When substitutional Ru on the Hf site (Ru_Hf) in monoclinic HfO2 [P2_1/c] (charge state +2, total spin 1, approximate point group C1) is calculated with DD-PBE0 on HSE06 geometries, the summed spin population Σρ(Hf) is 0.01 electrons, the summed spin population Σρ(O) is 0.63 electrons and the summed spin population Σρ(Ru) is 1.36 electrons.
We ran PBEsol on HSE06 geometries on a Si-on-Hf antisite (Si_Hf) in zircon-type HfSiO4 (charge state +2, total spin 1, approximate point group C1) (remark: a lower, rearranged state exists) and found that its summed spin population Σρ(Hf) is -0.03 electrons, its summed spin population Σρ(O) is 2.06 electrons and its summed spin population Σρ(Si) is -0.03 electrons.